Calculated properties

When one adsorbed Pt atom on an Ir(111) substrate is calculated with r²SCAN+rVV10, the shortest adatom–Ir bond length at the global-minimum site is 2.56 angstrom, the z$_{ad}$ − z$_{top}$(clean) at the lowest-energy site is 2.04 angstrom, the Bader charge at the lowest-energy site is -0.15 e, the size of the adatom's Hirshfeld spin moment at its lowest-energy binding site is 0.00 μB and the E$_{hcp}$ − E$_{fcc}$ is 0.075 eV.
We ran a collision-limit estimate on r²SCAN-D4//PBE0-D3(BJ) on the gas-phase reaction RhCl(PF3)2 → RhCl(PF3) + PF3 (remark: not checked against measurements; spin-orbit coupling is treated only roughly; a ground state's spin is unsure) and found that its log₁₀ of the upper-bound high-pressure-limit rate coefficient in s⁻¹ at 200 °C is -5.8, its log₁₀ of the upper-bound high-pressure-limit rate coefficient in s⁻¹ at 300 °C is -1.4 and its log₁₀ of the upper-bound high-pressure-limit rate coefficient in s⁻¹ at 400 °C is 1.6.